First-principles data

At the harmonic transition-state theory on rev-vdW-DF2 level, the reaction cyclo[C(O)CCH2CHCHCHCHCH]* + O* → cyclo[C(O)CCH2CHCHCCHCH]* + OH* on Rh(100) (remark: this method missed its lab check on barriers; a lower path, on which other bonds change too, may exist) shows a log10 k_fwd (s⁻¹ per site, unit coverages) at 200 °C of -0.2, a log10 k_fwd (s⁻¹ per site, unit coverages) at 300 °C of 2.1, a log10 k_fwd (s⁻¹ per site, unit coverages) at 400 °C of 3.7 and a log10 of the reverse rate coefficient in s⁻¹ per surface site at 300 °C, for unit coverages of the reacting species of 0.6.
At the harmonic transition-state theory on RPBE//rev-vdW-DF2 level, the reaction Ru(dmpd)2* → Ru(CH3C(CH2)CC(CH2)CH3)(dmpd)* + H* on Ru(10-11) (dmpd: 2,4-dimethylpentadienyl) (remark: the barrier may be far too high, as the path may not begin at the reactant's lowest pose; the reactant is unbound in this method, so this means little) shows a log10 kf(200 °C) in s⁻¹ of 4.4, a log10 kf(300 °C) in s⁻¹ of 5.8 and a log10 kf(400 °C) in s⁻¹ of 6.8.
According to harmonic transition-state theory on optB88-vdW//rev-vdW-DF2, the reaction Ir(MeCp)(cod)* → Ir(cyclo[C(CH2)CHCHCHCH])(cod)* + H* on Ir(111) precovered with 5.6 NH per nm² (1.61 nm² cell, cod: 1,5-cyclooctadiene) (remark: the same calculation in rev-vdW-DF2 missed its lab check on clean surfaces' barriers; the layer has a lower arrangement that the search missed; the barrier may be too high, as the path starts above the reactants' lowest state; the search may have missed a lower arrangement of the layer; may be too fast, as any rise to the separated fragments isn't counted) has a log10 kf(200 °C) in s⁻¹ of -0.7, a log10 kf(300 °C) in s⁻¹ of 1.7 and a log10 kf(400 °C) in s⁻¹ of 3.3.
According to harmonic transition-state theory on r2SCAN+rVV10//rev-vdW-DF2, the reaction MoOCl4* + H* → MoOCl3* + HCl* on Mo(321) precovered with 10.8 H per nm² (1.11 nm² cell) (remark: the same calculation in rev-vdW-DF2 missed its lab check on clean surfaces' barriers; it may split as it lands; close to its periodic image, so may depend on the cell's size; the path's real top is probably higher; only an estimate, as no saddle converged; may be too fast, as any rise to the separated fragments isn't counted; further bonds break past the saddle) has a log10 k_fwd (s⁻¹ per site, unit coverages) at 200 °C of 4.1, a log10 k_fwd (s⁻¹ per site, unit coverages) at 300 °C of 5.9 and a log10 k_fwd (s⁻¹ per site, unit coverages) at 400 °C of 7.2.
According to harmonic transition-state theory on RPBE//rev-vdW-DF2, the reaction Al(CH3CH(CH2)CH3)I2* → AlI2* + CH3CH(CH2)CH3* on Al/Cu-terminated θ-CuAl2(101) has a log10 kf(200 °C) in s⁻¹ of 3.4, a log10 kf(300 °C) in s⁻¹ of 5.0, a log10 kf(400 °C) in s⁻¹ of 6.1, a log10 of the reverse rate coefficient in s⁻¹ per surface site at 300 °C, for unit coverages of the reacting species of 5.8 and a log10 of the fraction of gas-phase collisions with the surface that lead to reaction at 300 °C of -7.7.
According to harmonic transition-state theory on r2SCAN+rVV10//rev-vdW-DF2, ZrF2* → ZrF* + F* on the Al-terminated D0₂₃ ZrAl3(110) surface (remark: the same calculation in rev-vdW-DF2 missed its lab check on barriers; the saddle has no imaginary mode on a rigid slab) has a log10 kf(200 °C) in s⁻¹ of 1.9, a log10 kf(300 °C) in s⁻¹ of 3.8, a log10 kf(400 °C) in s⁻¹ of 5.2 and a log10 of the reverse rate coefficient in s⁻¹ per surface site at 300 °C, for unit coverages of the reacting species of 5.4.
At the harmonic transition-state theory on r2SCAN+rVV10//rev-vdW-DF2 level, the reaction SiBr3Cl* → SiBr2Cl* + Br* on Mo/Si-terminated tetragonal MoSi2(110) (remark: the same calculation in rev-vdW-DF2 missed its lab check on barriers; the barrier may be too low, as DFT didn't follow the whole path) shows a log10 kf(200 °C) in s⁻¹ of 10.0, a log10 kf(300 °C) in s⁻¹ of 10.5, a log10 kf(400 °C) in s⁻¹ of 10.8, a log10 of the reverse rate coefficient in s⁻¹ per surface site at 300 °C, for unit coverages of the reacting species of 4.8 and a log10 of the fraction of gas-phase collisions with the surface that lead to reaction at 300 °C of 0.0.
At the harmonic transition-state theory on r2SCAN+rVV10//rev-vdW-DF2 level, the reaction AlH2(acac)* → AlH(acac)* + H* on Al/Ru-terminated RuAl(110) (acac: acetylacetonate) (remark: the same calculation in rev-vdW-DF2 missed its lab check on barriers; the slab's lower magnetic state isn't used) shows a log10 kf(200 °C) in s⁻¹ of 12.4, a log10 kf(300 °C) in s⁻¹ of 12.5, a log10 kf(400 °C) in s⁻¹ of 12.7 and a log10 of the fraction of gas-phase collisions with the surface that lead to reaction at 300 °C of 0.0.
At the harmonic transition-state theory on optB88-vdW//rev-vdW-DF2 level, the elementary step RhCl(CO)2* → RhCl(CO)* + CO* on RhAl(110) (Al/Rh termination) precovered with 5.9 Cl per nm² (slab cell with a surface area of 1.01 nm²) (remark: the same calculation in rev-vdW-DF2 missed its lab check on clean surfaces' barriers; an adsorbed state may be short-lived; may be too fast, as any rise to the separated fragments isn't counted) shows a log10 kf(200 °C) in s⁻¹ of 4.5, a log10 kf(300 °C) in s⁻¹ of 5.8 and a log10 kf(400 °C) in s⁻¹ of 6.7.
At the harmonic transition-state theory on RPBE//rev-vdW-DF2 level, *Ti(CH3)Cl3 + *AlI2 → *Ti(CH3)Cl2 + *AlClI2 on Al-terminated Al3Ti(110) shows a log10 k_fwd (s⁻¹ per site, unit coverages) at 200 °C of 7.4, a log10 k_fwd (s⁻¹ per site, unit coverages) at 300 °C of 8.3, a log10 k_fwd (s⁻¹ per site, unit coverages) at 400 °C of 9.0 and a log10 of the reverse rate coefficient in s⁻¹ per surface site at 300 °C, for unit coverages of the reacting species of 9.6.
According to harmonic transition-state theory on r2SCAN+rVV10//rev-vdW-DF2, the SiI3* → SiI2* + I* step on Ni-terminated δ-Ni2Si(100), indexed with b < a < c, at an Si precoverage of 13.4 nm⁻² (slab cell with a surface area of 1.05 nm²) (remark: the same calculation in rev-vdW-DF2 missed its lab check on clean surfaces' barriers; the surface itself rearranges) has a log10 kf(200 °C) in s⁻¹ of 6.2, a log10 kf(300 °C) in s⁻¹ of 7.4, a log10 kf(400 °C) in s⁻¹ of 8.2 and a log10 of the reverse rate coefficient in s⁻¹ per surface site at 300 °C, for unit coverages of the reacting species of 1.5.
According to harmonic transition-state theory on RPBE//rev-vdW-DF2, the reaction SiICH2CHCH2* → SiCH2CHCH2* + I* on Ni/Si-terminated NiSi(010) (axes b < a < c) has a log10 kf(200 °C) in s⁻¹ of 10.2, a log10 kf(300 °C) in s⁻¹ of 10.6, a log10 kf(400 °C) in s⁻¹ of 10.8 and a log10 of the reverse rate coefficient in s⁻¹ per surface site at 300 °C, for unit coverages of the reacting species of 10.4.